Calculated properties

formula & symmetry & case & theory & result \\
\hline
Y2RePt3Si4 & P-4m2 & - & PBEsol & density of states N(E) averaged over approximately EF ± 0.2 eV 0.372 states/eV per atom \\
AgTeS2 & Pmn2_1 & at p = 1 GPa & r2SCAN+D3(BJ)-ATM & density of states N(E) averaged over approximately EF ± 0.2 eV 0.202 states/eV per atom \\
La2Mo2C3 & C2/m & in the Y2Mo2C3 lattice & BEEF-vdW & density of states N(E) averaged over approximately EF ± 0.2 eV 0.459 states/eV per atom \\
Sc2SiSe & R-3m & uniaxial strain ε = +3% along [11-20] & revTPSS & density of states N(E) averaged over approximately EF ± 0.2 eV 0.234 states/eV per atom; average band velocity magnitude at EF 4.968 10⁵ m/s \\